TiN(100) (clean surface), reaction C4H7O* + H2O → butanal + OH* at a full inhibitor layer of butanal (bound by butanal → C4H7O* + ½ H2; 5.6 per nm²), A = 1.78 nm² per cell; rev-vdW-DF2//r2SCAN+rVV10 (remark: r2SCAN+rVV10 missed its lab check on layers' densities and losses); transition-state energy (relative to the separated reactants): -0.31 eV; reaction energy (from the separated reactants to the separated products, with the surface annealed): -0.22 eV
bare amorphous HfO₂ surface, reaction Hf(NMe2)4 → Hf(NMe2)3* + NMe2* (Hf(NMe2)4 = tetrakis(dimethylamido)hafnium) at a full inhibitor layer of butanethiol (bound by BuSH → C4H9S* + H*; 0.8 per nm²), A = 1.19 nm² per cell; ωB97M-V//r2SCAN+rVV10 (remark: not checked against measurements; an unconfirmed saddle; one patch of a glass that a learned potential made); transition-state energy (relative to the separated reactants): -2.13 eV; activation barrier (from the adsorbed state): 1.47 eV; shift of the transition-state energy by the inhibitor (inhibited less uninhibited surface, each at its best site): 1.65 eV
clean ruthenium (0001) surface, reaction Ru(acac)3 → Ru(acac)2* + acac* (Ru(acac)3 = tris(acetylacetonato)ruthenium), A = 1.57 nm² per cell; optB88-vdW//r2SCAN+rVV10 (remark: r2SCAN+rVV10 missed its lab check on barriers; a higher saddle may lie on the way); transition-state energy (relative to the separated reactants): -2.91 eV
SiOCH, modeled as methylated amorphous SiO₂ with 2.8 Si-CH₃ and 1.4 OH per nm², reaction O-[C3H9Si]* + Ni(dmap)2 → O-Ni(dmap)* + [C3H9Si]dmap (Ni(dmap)2 = bis(1-dimethylamino-2-propoxo)nickel) at a full inhibitor layer of (dimethylamino)trimethylsilane (bound by SiMe3(NMe2) + H* → SiC3H9* + C2H7N; 0.7 per nm²), A = 1.45 nm² per cell; rev-vdW-DF2//r2SCAN+rVV10 (remark: not checked against measurements; an unconfirmed saddle; one patch of a glass that a learned potential made; the slab may have a lower form); transition-state energy (relative to the separated reactants): 1.53 eV; activation barrier (from the adsorbed state): 2.31 eV
clean tungsten (110) surface, reaction HfCp(NMe2)3 → Hf(C5H5)(NMe2)2* + NMe2* (HfCp(NMe2)3 = (cyclopentadienyl)tris(dimethylamido)hafnium) at a full inhibitor layer of 1-octanethiol (bound by OctSH → C8H17S* + ½ H2; 6.1 per nm²), less one molecule per cell,, A = 1.48 nm² per cell; rev-vdW-DF2//r2SCAN+rVV10 (remark: not checked against measurements; from a constrained structure, not a true saddle; the inhibitors move aside, over an unknown barrier); transition-state energy (relative to the separated reactants): 8.68 eV; activation barrier (from the adsorbed state): 9.22 eV; shift of the transition-state energy by the inhibitor (inhibited less uninhibited surface, each at its best site): 11.06 eV
clean copper (111) surface, reaction HfCp2Me2 → HfC11H13* + CH3* (HfCp2Me2 = bis(cyclopentadienyl)dimethylhafnium) at a full inhibitor layer of butanethiol (bound by BuSH → C4H9S* + ½ H2; 6.1 per nm²), less one molecule per cell,, A = 1.48 nm² per cell; optB88-vdW//r2SCAN+rVV10 (remark: not checked against measurements; a surface atom is drawn up, over an unknown barrier; from a constrained structure, not a true saddle; the inhibitors move aside, over an unknown barrier); transition-state energy (relative to the separated reactants): 4.63 eV; activation barrier (from the adsorbed state): 5.43 eV; shift of the transition-state energy by the inhibitor (inhibited less uninhibited surface, each at its best site): 4.67 eV
amorphous MoO3 with 4.1 OH per nm² (a model of molybdenum's native oxide), reaction Ru(EtCp)2 → C14H17Ru* + H* (by C-H scission; Ru(EtCp)2 = bis(ethylcyclopentadienyl)ruthenium) at a full inhibitor layer of butanethiol (bound by BuSH + OH* → C4H9S* + H2O; 4.1 per nm²), 1.46 nm² cell; rev-vdW-DF2//r2SCAN+rVV10 (remark: not checked against measurements; a higher saddle may lie on the way; a surface atom is drawn up, over an unknown barrier; from a constrained structure, not a true saddle; its electronic state is in doubt; one patch of a glass that a learned potential made); transition-state energy (relative to the separated reactants): 1.68 eV; activation barrier (from the adsorbed state): 2.51 eV; shift of the transition-state energy by the inhibitor (inhibited less uninhibited surface, each at its best site): 1.42 eV
a-Al₂O₃ (F coverage: 7.2 nm⁻²), reaction MoCl5 → MoCl4* + Cl*, A = 1.11 nm² per cell; HSE06-D3(BJ)//r2SCAN+rVV10 (remark: r2SCAN+rVV10 missed its lab check on barriers; one patch of a glass that a learned potential made; the saddle may be that of another motion; the slab has a lower form); transition-state energy (relative to the separated reactants): -0.48 eV
clean molybdenum (110) surface, reaction [C6H5N]H* + InCp → [C6H5N]In* + CpH (InCp = (cyclopentadienyl)indium) at a full inhibitor layer of aniline (bound by aniline → C6H6N* + ½ H2; 2.6 per nm²), A = 1.54 nm² per cell; optB88-vdW//r2SCAN+rVV10 (remark: not checked against measurements; an unconfirmed saddle); transition-state energy (relative to the separated reactants): 1.08 eV; activation barrier (from the adsorbed state): 1.71 eV
(0001)-oriented hexagonal La₂O₃ with a hydroxyl-terminated surface carrying 10.0 OH sites per nm², reaction O-H* + RuO4 → O-RuO3(OH)*, A = 1.20 nm² per cell; rev-vdW-DF2//r2SCAN+rVV10 (remark: r2SCAN+rVV10 missed its lab check on barriers; the slab has a lower form; the surface has many forms, and lower ones may exist); transition-state energy (relative to the separated reactants): -0.32 eV
bare Rh(111), reaction Hf(NMe2)4 → Hf(NMe2)3* + NMe2* (Hf(NMe2)4 = tetrakis(dimethylamido)hafnium) at a full inhibitor layer of (dimethylamino)trimethylsilane (bound by SiMe3(NMe2) → SiC5H14N* + ½ H2; 2.0 per nm²), 0.99 nm² cell; rev-vdW-DF2//r2SCAN+rVV10 (remark: not checked against measurements; a surface atom is drawn up, over an unknown barrier; from a constrained structure, not a true saddle; its electronic state is in doubt; r2SCAN+rVV10's magnetism here may be an artefact); transition-state energy (relative to the separated reactants): 3.17 eV; activation barrier (from the adsorbed state): 4.04 eV; shift of the transition-state energy by the inhibitor (inhibited less uninhibited surface, each at its best site): 5.67 eV